Simulation summary

OH-terminated amorphous InGaZnO4 (6.9 OH nm⁻²), loss peak (mostly the O-H stretch of OH bonded to Ga) in the infrared difference spectrum (after less before, reacting groups only, field normal to the surface, 20 cm-1 line width) of the step O-H* + WF6 → O-WF5* + HF, simulation cell of 1.2 nm²; r²SCAN+rVV10 (remark: not checked against measurements; one small patch, and a learned potential made the glass; the product may have lower forms); I_IR lost per cell (one line of equal height) 7.9 km/mol
otherwise H-passivated (110) surface of Ge, loss peak (mostly the Ge-H stretch of GeH bonded to three Ge) in the infrared difference spectrum (after less before, reacting groups only, field normal to the surface, 20 cm-1 line width) of the step SiH2Cl2(g) → SiHCl2* + H* (at two bonded surface atoms (bare Ge and bare Ge)), simulation cell of 1.4 nm²; r²SCAN+rVV10 (remark: not checked against measurements; the product may have lower forms); I_IR lost per cell (one line of equal height) 17 km/mol